amorphous oxide of Ga and Zn in the atomic ratio 1:1, O atom (bonded to 2 Ga and 1 Zn; 3.59 Å from the defect) at interstitial H (charge +1; as a hydroxyl; nearest metals Ga at 2.3 Å, Zn at 2.3 Å, Ga at 2.4 Å, Ga at 2.6 Å and Zn at 2.8 Å); r2SCAN meta-GGA (remark: such values missed their lab check; a learned potential made the glass); ¹⁷O C_Q 5.84 MHz; EFG asymmetry parameter η 0.32
a-InGaZnO (In:Ga:Zn = 2:1:3), O atom (bonded to 2 In and 2 Zn; 2.75 Å from the defect) at an O vacancy (charge +2; the missing O was bonded to 2 In and 1 Zn; nearest metals Zn at 2.1 Å, In at 2.2 Å, In at 2.3 Å, In at 3.3 Å and Zn at 3.5 Å); HSE06 on r²SCAN geometries (remark: such values missed their lab check; a learned potential made the glass); ¹⁷O C_Q -1.62 MHz
a-InGaZnO (In:Ga:Zn = 1:3:6), O atom (bonded to 1 Ga and 3 Zn; 3.36 Å from the defect) at an O vacancy holding one H (charge -1; as H on metal; the missing O was bonded to 2 Ga and 2 Zn; nearest metals Ga at 1.3 Å, Zn at 1.8 Å, Zn at 2.0 Å, Zn at 3.1 Å and Ga at 3.6 Å); r2SCAN meta-GGA (remark: such values missed their lab check; a learned potential made the glass; metals trap two of the electrons, and in HSE06 such forms are almost never as stable as charge +1; includes a lasting rearrangement of the glass); ¹⁷O C_Q 2.53 MHz; EFG asymmetry parameter η 0.75
amorphous oxide of In and Ga in the atomic ratio 1:1, O atom (bonded to 3 In and 1 Ga; to 2 In and 1 Ga without the defect; 3.97 Å from the defect) at an O vacancy holding one H (charge +1; as H on metal; the missing O was bonded to 2 In and 1 Ga; nearest metals In at 1.8 Å, In at 2.0 Å, Ga at 2.8 Å, In at 3.6 Å and Ga at 3.7 Å); LAK on r²SCAN geometries (remark: such values missed their lab check; a learned potential made the glass; includes a lasting rearrangement of the glass); ¹⁷O C_Q -2.11 MHz
a-InGaZnO4 (low density, 5.53 g/cc), O atom (bonded to 1 Ga and 2 Zn at 1.81 to 1.94 Å), undefected host, quenched structure no. 4; HSE06 on r²SCAN geometries (remark: such values missed their lab check; a learned potential made the glass; the sign means little, as η is near 1); ¹⁷O C_Q 4.20 MHz
amorphous oxide of In and Ga in the atomic ratio 1:5, O atom (bonded to 3 Ga at 1.85 to 1.98 Å) (the lower in coupling of 2 such), undefected host, quenched structure no. 1; r2SCAN meta-GGA (remark: such values missed their lab check; a learned potential made the glass); ¹⁷O C_Q 4.93 MHz; EFG asymmetry parameter η 0.39
a-InGaZnO (In:Ga:Zn = 3:1:2), O atom (bonded to 2 In and 1 Zn at 1.93 to 2.14 Å), undefected host, quenched structure no. 3; r2SCAN meta-GGA (remark: such values missed their lab check; a learned potential made the glass); ¹⁷O C_Q 2.90 MHz; EFG asymmetry parameter η 0.65
a-InGaZnO (In:Ga:Zn = 2:1:2), O atom (bonded to 2 In, 1 Ga and 1 Zn; to 1 In, 1 Ga and 1 Zn without the defect; 3.12 Å from the defect) at an O vacancy holding one H (charge -1; as H on metal; the missing O was bonded to 2 Ga and 1 Zn; nearest metals Zn at 1.7 Å, Ga at 1.8 Å, Ga at 2.6 Å, Zn at 2.9 Å and In at 3.2 Å); LAK on r²SCAN geometries (remark: such values missed their lab check; a learned potential made the glass; it may ionize in a larger cell; metals trap two of the electrons, and in HSE06 such forms are almost never as stable as charge +1; includes a lasting rearrangement of the glass); ¹⁷O C_Q -2.56 MHz
a-InGaZnO (In:Ga:Zn = 4:2:3), O atom (bonded to 1 In and 2 Zn; to 2 In and 2 Zn without the defect; 2.02 Å from the defect) at interstitial H (charge -1; as a hydroxyl; nearest metals Zn at 2.4 Å, Ga at 2.5 Å, Zn at 3.0 Å, In at 3.2 Å and Ga at 3.3 Å); LAK on r²SCAN geometries (remark: such values missed their lab check; a learned potential made the glass; it may ionize in a larger cell; metals trap two of the electrons, and in HSE06 such forms are almost never as stable as charge +1; includes a lasting rearrangement of the glass; the sign means little, as η is near 1); ¹⁷O C_Q 2.80 MHz
a-InGaZnO (In:Ga:Zn = 1:1:4), O atom (bonded to 1 In, 1 Ga and 2 Zn at 1.82 to 2.53 Å), undefected host, quenched structure no. 4; r²SCAN with semicore states (remark: such values missed their lab check; a learned potential made the glass); ¹⁷O C_Q -3.57 MHz
amorphous oxide of Ga and Zn in the atomic ratio 2:1, O atom (bonded to 2 Ga and 1 Zn; 2.58 Å from the defect) at an O vacancy holding one H (charge -1; as H on metal; the missing O was bonded to 3 Ga; nearest metals Ga at 1.4 Å, Ga at 1.6 Å, Ga at 2.2 Å, Ga at 3.4 Å and Zn at 3.4 Å); r2SCAN meta-GGA (remark: such values missed their lab check; a learned potential made the glass; metals trap two of the electrons, and in HSE06 such forms are almost never as stable as charge +1); ¹⁷O C_Q 5.83 MHz; EFG asymmetry parameter η 0.37
a-InGaZnO (In:Ga:Zn = 3:1:1), O atom (bonded to 1 In and 2 Ga at 1.82 to 2.13 Å), undefected host, quenched structure no. 1; r2SCAN meta-GGA (remark: such values missed their lab check; a learned potential made the glass); ¹⁷O C_Q 3.74 MHz; EFG asymmetry parameter η 0.54
amorphous In-Ga-Zn oxide (In:Ga:Zn = 1:1:2), O atom (bonded to 3 In; 2.70 Å from the defect) at an O vacancy holding two H (charge 0; as two H on metals; the missing O was bonded to 3 In and 1 Zn; nearest metals In at 2.1 Å, Zn at 2.3 Å, In at 2.5 Å, In at 2.6 Å and Zn at 3.4 Å); HSE06 on r²SCAN geometries (remark: such values missed their lab check; a learned potential made the glass; includes a lasting rearrangement of the glass); ¹⁷O C_Q 2.52 MHz
amorphous In-Ga-Zn oxide (In:Ga:Zn = 2:1:1), O atom (neighbours Ga at 1.82 Å (which has 4 O), Zn at 1.94 Å (3 O), Zn at 1.95 Å (5 O); 2.73 Å from the defect) at interstitial H (charge -1; as H on metal; nearest metals Zn at 1.6 Å, Ga at 1.8 Å, In at 3.0 Å, In at 3.2 Å and Zn at 3.3 Å); HSE06 on r²SCAN geometries (remark: such values missed their lab check; a learned potential made the glass; usually not the lowest form at this charge); ¹⁷O C_Q 5.65 MHz; EFG asymmetry parameter η 0.15
amorphous In-Ga-Zn oxide (In:Ga:Zn = 2:2:1), O atom (bonded to 2 In and 2 Ga at 1.89 to 2.36 Å), defect-free, quenched sample 2; LAK on r²SCAN geometries (remark: such values missed their lab check; a learned potential made the glass; the sign means little, as η is near 1); ¹⁷O C_Q 2.84 MHz
amorphous oxide of In and Zn in the atomic ratio 1:5, O atom (bonded to 4 Zn; 2.78 Å from the defect) at interstitial H (charge -1; as H on metal; nearest metals Zn at 1.6 Å, Zn at 1.7 Å, Zn at 2.4 Å, Zn at 2.6 Å and Zn at 3.1 Å); HSE06 on r²SCAN geometries (remark: such values missed their lab check; a learned potential made the glass; usually not the lowest form at this charge); ¹⁷O C_Q 1.02 MHz